At the DFT (r2SCAN) level, Y4NiRu3 (I4/mmm) shows a magnetisation of 0.025 T and a spin polarisation at Fermi level of 3 %.
At the r2SCAN+rVV10 level, Na2TeBr6 (R-3) shows a distance to the next valence band of 0.43 eV.
According to r2SCAN+rVV10, Cs2CuNbSe4 (Fddd) has an electron mass (along a) of 1.2 m_e, an electron mass (along b) of 3.6 m_e and an electron mass (along c) of 5.5 m_e.
According to DFT (r2SCAN), NdCoGe (P4/nmm) has a bulk modulus of 76 GPa.
According to DFT (r2SCAN), BaAgZnGe2 (I-4m2) has a volume of 22.3 Å³ per atom.
According to DFT (r2SCAN), La3Rh7As4 (C2/m) has a reflectance (450 nm) of 46 %, a reflectance (550 nm) of 49 %, a reflectance (633 nm) of 53 % and a reflectance (650 nm) of 53 %.
At the DFT (r2SCAN) level, Y5Ga2Te (I4/mcm) shows a log moment slope with log volume of 0.27 and a hydrostatic bulk modulus of 61.4 GPa.
At the r2SCAN+rVV10 level, LaCeN2I (P21/m) shows an energy of formation of -1.80 eV per atom.
At the DFT (r2SCAN) level, Sr2Pt4AlGe3 (P-4m2) shows a resistivity times mean free path along worst axis of 43.7 ×10⁻¹⁶ Ω m².
At the r2SCAN+rVV10 level, MnAuInTe3 (Pnma) shows a sizes of spin moments (with spin-orbit coupling, Mn) of 4.14 μB and a net spin moment (with spin-orbit coupling) of 4.17 μB per formula unit.
According to DFT (r2SCAN), CaIrZn (Imma) has a quadrupole coupling size (Zn) of 27.1 MHz and a highest NQR line (Zn) of 7.18 MHz.
According to DFT (r2SCAN), Mn2FeRu (I4/mmm) has a volume of 13.0 Å³ per atom.